Calculated properties

When a surface Ru atom (bonded to H and 9 Ru; 1.2 Å below the adsorbate-free surface's top heavy atom; one of 3 alike) beside intact adsorbed AlEt3 on O-precovered Ru(0001) (0.25 ML, hcp sites, 2×2) (coverage 0.99 per nm²) is calculated with r2SCAN ΔSCF on r2SCAN+rVV10 geometries (remark: its lab check passed, but had no case like this), the EB(Ru 3d5/2) (EF = 0, calibrated to one experimental line) is 279.58 eV, the Ru 3d5/2 relative binding energy (substrate line set to zero) is -0.42 eV, the Ru 3d5/2 initial-state shift vs. the substrate line is -0.39 eV and the Ru 3d5/2 final-state shift vs. the substrate line is -0.03 eV.